First-principles data

- ordered Ga$_{0.25}$Al$_{0.75}$N (space group #156), at 5 GPa: r2SCAN meta-GGA relative change in volume ΔV/V$_0$ -2.269 %
- CaAl2Si2-type BaCd$_2$As$_2$ (space group #164), at 1 GPa: r2SCAN meta-GGA relative change in volume ΔV/V$_0$ -1.888 %
- 1T-palladium diselenide (space group #164), at 4 GPa: r2SCAN+D3(BJ) relative change in volume ΔV/V$_0$ -5.201 %
- CdHg$_3$ZnS$_5$ (space group #160), at 1.5 GPa: r2SCAN meta-GGA relative change in volume ΔV/V$_0$ -2.302 %
- In$_2$AlNSb$_2$ (space group #156), at 4 GPa: r2SCAN meta-GGA relative change in volume ΔV/V$_0$ -6.050 %
- Li3ReO4 (space group I-42m), at 5 GPa: HSE06 hybrid DFT relative change in volume ΔV/V$_0$ -7.637 %
- ordered Sc$_{0.5}$Al$_{0.5}$N (space group #141), at 8 GPa: DFT (PBEsol) relative change in volume ΔV/V$_0$ -3.260 %
- BaSr3Ni4Si4 (space group I4mm), at 2 GPa: r2SCAN meta-GGA relative change in volume ΔV/V$_0$ -6.514 %
- TiNbNi$_2$Zn$_2$ (space group #164), at 20 GPa: r2SCAN meta-GGA relative change in volume ΔV/V$_0$ -9.238 %
- ordered Mg$_{0.5}$Zn$_{0.5}$O (space group #141), at 7.5 GPa: r2SCAN meta-GGA relative change in volume ΔV/V$_0$ -3.765 %
- ordered AlP$_{0.5}$Sb$_{0.5}$ (space group #160), at 2 GPa: DFT (PBEsol) relative change in volume ΔV/V$_0$ -2.809 %
- ordered Si$_{0.5}$Sn$_{0.5}$ (space group #186), at 2 GPa: DFT (PBEsol) relative change in volume ΔV/V$_0$ -2.964 %
- GeSi3 (space group P-4m2), at 2 GPa: r2SCAN meta-GGA relative change in volume ΔV/V$_0$ -2.083 %
- CaMg$_2$Sb$_2$ (space group #164), at 4 GPa: DFT (PBEsol) relative change in volume ΔV/V$_0$ -7.689 %
- BaCrF$_6$ (space group #166), at 4 GPa: r2SCAN meta-GGA relative change in volume ΔV/V$_0$ -5.451 %
- AgIn$_2$AsS$_2$ (space group #119), at 1 GPa: HSE06 hybrid DFT relative change in volume ΔV/V$_0$ -1.708 %
- Li$_2$InGaO$_4$ (space group #82), at 12 GPa: HSE06 hybrid DFT relative change in volume ΔV/V$_0$ -10.61 %
- CuAu-ordered GaAlAs2 (space group P-4m2), at 8 GPa: r2SCAN meta-GGA relative change in volume ΔV/V$_0$ -8.410 %
- HfZrN$_2$O (space group #107), at 6 GPa: r2SCAN meta-GGA relative change in volume ΔV/V$_0$ -3.429 %
- Cs$_2$SrF$_4$ (space group #139), at 1 GPa: HSE06 hybrid DFT relative change in volume ΔV/V$_0$ -2.943 %
- AlBN2 (space group R3m), at 20 GPa: r2SCAN meta-GGA relative change in volume ΔV/V$_0$ -6.483 %
- PbSe2 (space group I4/mcm), at 0.5 GPa: r2SCAN meta-GGA relative change in volume ΔV/V$_0$ -0.963 %
- VPdNi$_2$Ge$_2$ (space group #99), at 10 GPa: r2SCAN meta-GGA relative change in volume ΔV/V$_0$ -4.863 %
- Nb$_3$Se$_2$Te$_4$ (space group #156), at 2 GPa: r2SCAN+rVV10 relative change in volume ΔV/V$_0$ -5.132 %